Calculated properties

1. bare monoclinic ZrO2(-111), surface Zr atom (bonded to 5 O, and to F of the adsorbate; 0.7 Å below the adsorbate-free surface's top heavy atom) beside the adsorbed product of the step WF5* → WF4* + F* (earlier: WF6 dissociates at its bond to F), coverage 0.75 per nm²: r2SCAN ΔSCF on r2SCAN+rVV10 geometries (remark: its lab check passed, but had no case like this; its calibration, in a metal, may not carry over; the product may have lower forms; less sure for a transition metal in a compound) Zr 3d5/2 BE (vs. E<sub>vac</sub> of the adsorbate-free surface, one-point calibration to experiment) 186.73 eV